Relaxed structures from a DFT study of interstitial Ge at the 90° Shockley partial in Si (Fd-3m)

They can include metastable forms and reference structures, such as a clean host or a free molecule. Learned potentials proposed many of the starting structures, and made any amorphous part.

The defect in the dipole's cell (GeSi576, charge -1, net moment 1 μB), relaxed in r2SCAN:
577
Lattice="18.8433 -18.9121 -0.0004 21.0148 18.9121 -0.0003 0 0 15.3992" pbc="T T T"
Si 16.456 -12.991 0.031
Si 23.083 -12.995 0.043
Si 18.67 -12.206 0.031
Si 25.254 -12.161 0.042
Si 11.926 -9.86 0.02
Si 25.218 -9.83 0
Si 7.475 -6.668 0.041
Si 9.703 -5.794 0.04
Si 30.726 5.737 0.023
Si 32.944 6.653 0.027
Si 26.255 9.047 0.004
Si 28.496 9.843 0.024
Si 21.754 12.209 0.02
Si 17.337 13.004 0.007
Si 23.97 12.994 0.035
Si 17.243 15.355 0.031
Si 21.013 -16.154 0.083
Si 16.555 -15.352 0.06
Si 9.694 -3.377 0.062
Si 5.07 -2.752 0.093
Si 37.933 -0.39 0.12
Si 35.66 0.407 0.117
Si 35.353 2.767 0.059
Si 8.65 2.899 0.127
Si 30.724 3.271 0.056
Si 4.344 3.565 0.093
Si 23.874 15.354 0.069
Si 19.419 16.164 0.055
Si 4.75 -0.395 0.243
Si 2.496 0.401 0.162
Si 9.097 0.621 0.524
Si 30.643 0.249 1.2
Si 11.361 0.632 1.428
Si 15.729 -0.396 1.708
Si 13.141 -3.477 1.827
Si 15.439 -2.743 1.832
Si 28.632 -0.6 1.824
Si 22.332 -0.389 1.837
Si 17.986 0.395 1.786
Si 24.564 0.405 1.84
Si 18.276 2.744 1.832
Si 11.776 2.914 1.788
Si 13.989 3.601 1.812
Si 14.052 5.94 1.849
Si 21.937 -9.852 1.925
Si 15.294 -9.834 1.922
Si 28.519 -9.79 1.878
Si 17.523 -9.054 1.918
Si 10.811 -9.035 1.947
Si 24.131 -9.048 1.922
Si 30.731 -6.779 1.878
Si 17.549 -6.692 1.884
Si 24.137 -6.709 1.893
Si 13.078 -5.858 1.878
Si 19.777 -5.904 1.885
Si 26.339 -5.944 1.878
Si 32.879 -5.884 1.895
Si 26.386 -3.613 1.866
Si 19.875 -3.546 1.857
Si 32.794 -3.514 1.897
Si 28.597 -2.929 1.868
Si 22.104 -2.743 1.865
Si 24.943 2.744 1.874
Si 20.512 3.548 1.856
Si 27.249 3.477 1.883
Si 20.628 5.907 1.879
Si 27.334 5.854 1.907
Si 29.602 6.601 1.938
Si 16.256 6.711 1.866
Si 22.862 6.696 1.894
Si 9.688 6.805 1.868
Si 29.61 9.011 1.947
Si 16.275 9.058 1.891
Si 22.898 9.059 1.917
Si 11.905 9.816 1.876
Si 25.131 9.84 1.931
Si 18.475 9.857 1.906
Si 18.437 12.212 1.93
Si 20.638 13.002 1.945
Si 17.697 -16.144 1.99
Si 19.894 -15.353 1.998
Si 13.099 -12.998 1.956
Si 19.786 -12.998 1.961
Si 15.324 -12.201 1.951
Si 21.982 -12.204 1.962
Si 10.823 -6.629 1.953
Si 6.32 -5.894 1.969
Si 6.249 -3.521 2.004
Si 34.981 -2.767 1.961
Si 8.468 -2.652 2.021
Si 39.021 0.408 2.037
Si 5.446 2.768 2.026
Si 34.198 3.552 1.985
Si 7.572 3.664 2.039
Si 7.511 5.995 1.972
Si 25.108 12.211 1.955
Si 20.536 15.359 1.975
Si 22.735 16.149 1.996
Si 1.417 -0.402 2.068
Si 34.621 -0.432 2.068
Si 31.971 2.686 2.059
Si 5.823 0.421 2.187
Si 8.097 -0.313 2.381
Si 32.426 0.408 2.563
Si 12.369 -0.304 3.425
Si 14.659 0.407 3.607
Si 12.02 -2.647 3.742
Si 19.047 -0.4 3.729
Si 14.992 2.751 3.73
Si 10.774 3.763 3.739
Si 18.634 -9.845 3.847
Si 25.224 -9.823 3.85
Si 14.164 -9.051 3.844
Si 20.846 -9.053 3.846
Si 27.42 -9.045 3.808
Si 14.19 -6.671 3.809
Si 20.868 -6.696 3.816
Si 27.416 -6.726 3.802
Si 29.637 -6.048 3.798
Si 16.442 -5.904 3.804
Si 23.079 -5.896 3.816
Si 29.635 -3.744 3.793
Si 16.537 -3.541 3.766
Si 23.169 -3.543 3.794
Si 18.795 -2.753 3.779
Si 25.384 -2.758 3.791
Si 25.584 -0.404 3.778
Si 27.808 0.345 3.763
Si 21.29 0.409 3.767
Si 28.35 2.666 3.817
Si 21.592 2.758 3.785
Si 17.214 3.541 3.758
Si 23.855 3.546 3.803
Si 17.321 5.898 3.786
Si 23.967 5.908 3.821
Si 10.78 6.069 3.781
Si 12.999 6.747 3.78
Si 19.537 6.698 3.805
Si 26.224 6.67 3.835
Si 13 9.068 3.799
Si 19.57 9.057 3.827
Si 21.787 9.847 3.843
Si 15.187 9.871 3.804
Si 15.145 12.217 3.814
Si 21.018 -16.152 3.927
Si 16.562 -15.35 3.911
Si 16.459 -12.99 3.88
Si 23.087 -12.991 3.892
Si 18.673 -12.204 3.88
Si 25.258 -12.156 3.891
Si 11.925 -9.855 3.872
Si 7.475 -6.665 3.889
Si 9.703 -5.793 3.889
Si 9.694 -3.377 3.911
Si 5.073 -2.753 3.938
Si 31.756 -2.836 3.9
Si 35.365 2.759 3.91
Si 30.702 3.379 3.929
Si 4.348 3.568 3.94
Si 30.707 5.791 3.892
Si 32.945 6.658 3.883
Si 26.254 9.05 3.856
Si 28.495 9.846 3.871
Si 21.756 12.207 3.866
Si 17.336 13.005 3.856
Si 23.972 12.992 3.883
Si 17.238 15.355 3.889
Si 23.878 15.352 3.914
Si 19.418 16.162 3.9
Si 37.958 -0.391 3.964
Si 2.509 0.404 3.991
Si 35.695 0.399 3.978
Si 8.649 2.9 3.977
Si 4.758 -0.395 4.081
Si 31.301 -0.58 4.402
Si 9.095 0.621 4.374
Si 11.357 0.632 5.277
Si 29.059 -0.592 5.465
Si 15.728 -0.395 5.563
Si 17.985 0.397 5.645
Si 11.774 2.914 5.638
Si 28.52 -9.791 5.729
Si 30.734 -6.776 5.729
Si 17.551 -6.692 5.734
Si 24.16 -6.69 5.742
Si 13.078 -5.855 5.728
Si 19.781 -5.902 5.737
Si 26.366 -5.917 5.727
Si 26.426 -3.579 5.713
Si 13.14 -3.474 5.678
Si 19.884 -3.543 5.709
Si 28.644 -2.888 5.702
Si 15.436 -2.741 5.683
Si 22.117 -2.739 5.72
Si 22.356 -0.386 5.701
Si 24.598 0.409 5.72
Si 18.276 2.745 5.684
Si 24.954 2.751 5.73
Si 20.513 3.549 5.711
Si 13.987 3.602 5.661
Si 14.051 5.94 5.699
Si 20.628 5.908 5.73
Si 16.254 6.716 5.707
Si 22.863 6.697 5.748
Si 9.687 6.805 5.718
Si 16.274 9.063 5.724
Si 11.903 9.819 5.725
Si 17.716 -16.139 5.834
Si 19.908 -15.345 5.845
Si 13.097 -13.018 5.808
Si 19.795 -12.99 5.809
Si 15.322 -12.209 5.8
Si 21.991 -12.195 5.81
Si 15.293 -9.839 5.772
Si 21.948 -9.841 5.774
Si 17.523 -9.055 5.767
Si 10.812 -9.027 5.799
Si 24.143 -9.033 5.771
Si 10.823 -6.624 5.804
Si 32.915 -5.967 5.766
Si 6.319 -5.893 5.819
Si 32.859 -3.637 5.796
Si 34.996 -2.757 5.823
Si 27.261 3.489 5.753
Si 34.188 3.523 5.828
Si 27.332 5.865 5.767
Si 7.51 5.995 5.822
Si 29.592 6.634 5.806
Si 29.606 9.034 5.803
Si 22.898 9.059 5.768
Si 25.131 9.84 5.784
Si 18.477 9.853 5.751
Si 18.441 12.205 5.774
Si 25.108 12.211 5.806
Si 20.641 12.999 5.79
Si 20.543 15.354 5.817
Si 22.741 16.148 5.84
Si 6.248 -3.519 5.853
Si 8.466 -2.652 5.87
Si 1.452 -0.4 5.902
Si 34.665 -0.403 5.94
Si 39.077 0.416 5.86
Si 31.965 2.656 5.858
Si 5.444 2.768 5.876
Si 7.57 3.664 5.889
Si 5.818 0.421 6.036
Si 8.092 -0.313 6.23
Si 32.389 0.324 6.174
Si 12.362 -0.303 7.275
Si 28.118 0.288 7.525
Si 14.65 0.409 7.456
Si 29.643 -6.031 7.648
Si 29.658 -3.724 7.641
Si 16.539 -3.539 7.615
Si 23.203 -3.525 7.641
Si 18.797 -2.75 7.627
Si 25.427 -2.728 7.636
Si 12.017 -2.646 7.593
Si 19.059 -0.398 7.584
Si 25.781 -0.387 7.575
Si 21.311 0.408 7.625
Si 14.989 2.752 7.579
Si 21.599 2.759 7.637
Si 17.21 3.546 7.605
Si 10.772 3.761 7.588
Si 17.319 5.903 7.631
Si 10.779 6.066 7.63
Si 12.997 6.747 7.629
Si 13 9.068 7.649
Si 16.471 -12.982 7.727
Si 23.089 -12.989 7.742
Si 18.683 -12.195 7.728
Si 25.26 -12.153 7.741
Si 11.93 -9.849 7.721
Si 18.643 -9.836 7.696
Si 25.228 -9.818 7.699
Si 14.168 -9.047 7.693
Si 20.856 -9.043 7.694
Si 27.423 -9.038 7.658
Si 7.471 -6.658 7.743
Si 14.192 -6.667 7.658
Si 20.883 -6.685 7.664
Si 27.425 -6.717 7.653
Si 16.444 -5.901 7.653
Si 23.098 -5.881 7.664
Si 9.701 -5.791 7.74
Si 31.804 -2.879 7.741
Si 28.41 2.651 7.657
Si 30.743 3.395 7.747
Si 23.864 3.545 7.659
Si 30.723 5.803 7.732
Si 23.967 5.907 7.675
Si 19.535 6.7 7.654
Si 26.225 6.669 7.696
Si 32.957 6.666 7.731
Si 19.57 9.057 7.676
Si 26.253 9.051 7.711
Si 15.201 9.834 7.661
Si 21.786 9.849 7.693
Si 28.491 9.856 7.728
Si 15.174 12.164 7.679
Si 21.755 12.208 7.715
Si 17.35 12.994 7.703
Si 23.972 12.994 7.733
Si 17.262 15.344 7.732
Si 19.439 16.157 7.746
Si 21.019 -16.151 7.779
Si 16.58 -15.34 7.752
Si 9.691 -3.375 7.762
Si 5.073 -2.752 7.789
Si 38.047 -0.389 7.783
Si 2.508 0.404 7.846
Si 35.832 0.421 7.78
Si 35.391 2.765 7.75
Si 8.647 2.898 7.827
Si 4.349 3.57 7.791
Si 23.877 15.354 7.763
Si 4.756 -0.394 7.934
Si 31.376 -0.596 8.069
Si 9.088 0.62 8.226
Si 11.352 0.631 9.13
Si 29.219 -0.576 9.43
Si 15.721 -0.394 9.407
Si 13.139 -3.474 9.527
Si 15.435 -2.741 9.531
Si 22.434 -0.388 9.529
Si 17.974 0.401 9.485
Si 24.718 0.389 9.532
Si 18.272 2.751 9.531
Si 11.772 2.912 9.488
Si 13.985 3.601 9.512
Si 14.05 5.939 9.549
Si 15.337 -12.196 9.647
Si 15.301 -9.83 9.62
Si 21.952 -9.837 9.624
Si 28.52 -9.793 9.577
Si 10.812 -9.028 9.648
Si 17.53 -9.048 9.616
Si 24.147 -9.026 9.62
Si 30.735 -6.772 9.579
Si 17.557 -6.686 9.582
Si 24.171 -6.68 9.592
Si 32.929 -5.995 9.607
Si 13.078 -5.855 9.578
Si 19.788 -5.896 9.582
Si 26.376 -5.898 9.576
Si 32.879 -3.676 9.638
Si 26.455 -3.553 9.565
Si 19.892 -3.537 9.552
Si 28.681 -2.861 9.562
Si 22.128 -2.734 9.559
Si 24.982 2.739 9.574
Si 27.289 3.454 9.596
Si 20.51 3.553 9.556
Si 27.345 5.841 9.613
Si 20.625 5.911 9.58
Si 29.599 6.628 9.65
Si 16.258 6.702 9.562
Si 22.86 6.7 9.598
Si 9.687 6.803 9.567
Si 16.283 9.043 9.584
Si 22.895 9.063 9.619
Si 11.902 9.822 9.574
Si 25.128 9.844 9.636
Si 18.479 9.85 9.604
Si 18.447 12.203 9.627
Si 20.645 12.999 9.644
Si 17.713 -16.138 9.687
Si 19.906 -15.345 9.697
Si 13.116 -13.001 9.655
Si 19.796 -12.988 9.66
Si 21.992 -12.192 9.66
Si 10.822 -6.624 9.653
Si 6.317 -5.89 9.673
Si 6.245 -3.518 9.706
Si 35.012 -2.771 9.655
Si 8.464 -2.651 9.722
Si 34.826 -0.404 9.7
Si 32.649 0.384 9.665
Si 39.079 0.417 9.726
Si 32.016 2.674 9.654
Si 5.442 2.768 9.727
Si 34.219 3.546 9.669
Si 7.569 3.663 9.739
Si 7.51 5.994 9.671
Si 29.608 9.03 9.651
Si 25.105 12.215 9.658
Si 20.549 15.355 9.672
Si 22.744 16.149 9.694
Si 1.453 -0.399 9.764
Si 5.81 0.42 9.892
Si 8.087 -0.313 10.084
Si 12.363 -0.304 11.126
Si 14.652 0.408 11.306
Si 12.017 -2.647 11.443
Ge 31.402 -0.506 11.408
Si 19.06 -0.398 11.408
Si 28.158 0.268 11.422
Si 21.312 0.407 11.429
Si 14.989 2.752 11.429
Si 10.772 3.761 11.439
Si 18.64 -9.838 11.545
Si 25.226 -9.821 11.548
Si 14.169 -9.047 11.541
Si 20.853 -9.046 11.543
Si 27.422 -9.041 11.504
Si 14.193 -6.668 11.506
Si 20.879 -6.688 11.511
Si 27.424 -6.72 11.499
Si 29.641 -6.026 11.5
Si 16.445 -5.901 11.501
Si 23.092 -5.884 11.511
Si 29.666 -3.717 11.499
Si 16.54 -3.539 11.461
Si 23.193 -3.527 11.485
Si 31.814 -2.866 11.534
Si 18.799 -2.75 11.47
Si 25.411 -2.729 11.48
Si 25.792 -0.388 11.471
Si 28.422 2.637 11.525
Si 21.6 2.758 11.476
Si 17.21 3.545 11.459
Si 23.866 3.541 11.492
Si 17.318 5.902 11.49
Si 23.97 5.904 11.517
Si 10.778 6.066 11.48
Si 12.996 6.747 11.479
Si 19.535 6.7 11.506
Si 26.229 6.664 11.535
Si 12.998 9.068 11.498
Si 19.569 9.058 11.53
Si 15.203 9.823 11.512
Si 21.784 9.85 11.546
Si 15.178 12.15 11.527
Si 21.014 -16.152 11.633
Si 16.573 -15.343 11.607
Si 16.468 -12.983 11.578
Si 23.087 -12.991 11.592
Si 18.68 -12.198 11.579
Si 25.258 -12.155 11.59
Si 11.931 -9.851 11.569
Si 7.473 -6.664 11.593
Si 9.701 -5.793 11.59
Si 9.691 -3.376 11.612
Si 5.07 -2.751 11.643
Si 35.807 0.416 11.649
Si 35.382 2.765 11.605
Si 30.753 3.371 11.569
Si 4.346 3.568 11.642
Si 30.731 5.784 11.567
Si 32.958 6.664 11.575
Si 26.255 9.046 11.555
Si 28.494 9.848 11.578
Si 21.754 12.21 11.571
Si 17.349 12.994 11.553
Si 23.97 12.996 11.586
Si 17.261 15.345 11.578
Si 23.875 15.356 11.619
Si 19.437 16.158 11.599
Si 38.028 -0.388 11.651
Si 2.495 0.403 11.713
Si 8.647 2.898 11.677
Si 4.748 -0.394 11.793
Si 9.09 0.62 12.076
Si 11.354 0.631 12.98
Si 15.731 -0.395 13.253
Si 17.99 0.396 13.327
Si 24.598 0.402 13.338
Si 32.527 0.385 13.297
Si 11.773 2.913 13.338
Si 28.517 -9.794 13.426
Si 30.728 -6.776 13.428
Si 17.552 -6.691 13.431
Si 24.139 -6.713 13.441
Si 26.338 -5.952 13.424
Si 32.923 -6.003 13.445
Si 13.078 -5.857 13.427
Si 19.782 -5.901 13.431
Si 32.871 -3.685 13.437
Si 26.367 -3.625 13.406
Si 13.141 -3.476 13.376
Si 19.883 -3.543 13.4
Si 28.57 -2.964 13.412
Si 15.438 -2.742 13.379
Si 22.115 -2.739 13.404
Si 22.356 -0.386 13.36
Si 18.277 2.746 13.38
Si 24.958 2.741 13.418
Si 20.514 3.548 13.401
Si 27.269 3.465 13.433
Si 13.986 3.601 13.362
Si 14.05 5.94 13.399
Si 20.628 5.908 13.428
Si 16.255 6.712 13.42
Si 22.863 6.696 13.443
Si 9.685 6.803 13.417
Si 16.276 9.057 13.448
Si 11.898 9.819 13.425
Si 17.702 -16.143 13.542
Si 19.897 -15.352 13.55
Si 13.105 -13.005 13.505
Si 19.788 -12.997 13.511
Si 15.328 -12.202 13.498
Si 21.983 -12.204 13.511
Si 21.938 -9.853 13.473
Si 15.296 -9.835 13.47
Si 17.525 -9.053 13.466
Si 24.131 -9.05 13.469
Si 10.811 -9.034 13.497
Si 10.823 -6.628 13.502
Si 6.318 -5.893 13.522
Si 34.995 -2.775 13.498
Si 28.955 -0.677 13.463
Si 34.715 -0.418 13.538
Si 31.984 2.671 13.499
Si 34.195 3.543 13.521
Si 27.341 5.846 13.457
Si 7.508 5.994 13.521
Si 29.606 6.6 13.497
Si 29.611 9.011 13.499
Si 22.897 9.059 13.467
Si 25.13 9.84 13.482
Si 18.476 9.854 13.457
Si 18.44 12.207 13.482
Si 25.107 12.212 13.507
Si 20.639 13.003 13.498
Si 20.539 15.359 13.528
Si 22.737 16.15 13.549
Si 6.246 -3.519 13.557
Si 8.465 -2.652 13.572
Si 1.425 -0.4 13.631
Si 39.036 0.41 13.605
Si 5.442 2.767 13.578
Si 7.569 3.662 13.589
Si 5.813 0.42 13.743
Si 8.09 -0.313 13.934
Si 31.047 -0.712 14.607
Si 12.37 -0.305 14.973
Si 14.66 0.407 15.154
Si 29.603 -3.762 15.339
Si 16.538 -3.541 15.312
Si 23.159 -3.55 15.341
Si 31.726 -2.868 15.284
Si 18.797 -2.753 15.322
Si 25.371 -2.77 15.334
Si 12.02 -2.648 15.292
Si 19.052 -0.4 15.267
Si 25.55 -0.416 15.289
Si 27.771 0.292 15.255
Si 21.297 0.408 15.292
Si 14.992 2.751 15.278
Si 21.594 2.757 15.328
Si 17.214 3.541 15.307
Si 23.857 3.543 15.342
Si 10.774 3.763 15.289
Si 17.32 5.899 15.339
Si 10.78 6.069 15.33
Si 12.998 6.748 15.329
Si 12.998 9.068 15.348
Si 18.631 -9.847 15.397
Si 14.164 -9.053 15.392
Si 20.844 -9.057 15.394
Si 27.413 -9.055 15.357
Si 14.19 -6.672 15.357
Si 20.864 -6.7 15.363
Si 27.403 -6.738 15.351
Si 29.622 -6.063 15.358
Si 16.443 -5.904 15.351
Si 23.073 -5.903 15.363
Si 28.352 2.613 15.366
Si 23.968 5.905 15.367
Si 19.537 6.699 15.355
Si 26.226 6.667 15.38
Si 19.569 9.058 15.38
Si 21.785 9.848 15.394
Si 15.191 9.857 15.375
Si 15.152 12.197 15.397
